r2SCAN+rVV10 gives Fr2HCl in R-3m, #166 a H 1s PDOS per atom integrated over occupied states of 1.6, an occupied H 1s band center relative to the valence band maximum of -0.12 eV, a Cl 3p PDOS per atom integrated over occupied states of 5.8 and an occupied Cl 3p band center relative to the valence band maximum of -2.40 eV.